First-principles data

Fe2Pt3Au in No. 123 / r²SCAN / bulk modulus K 205 GPa